First-principles data

Al2AgTi (Fm-3m)
functional: r²SCAN+D3(BJ)-ATM
density of states within about 0.2 eV of the Fermi energy: 0.782 states/eV per atom
average vF: 3.046 10⁵ m/s